Formula & Space group & Theory & Electron effective mass [electron masses] \\
\hline
CaHfF6 & Cmme & r2SCAN & 8.70 \\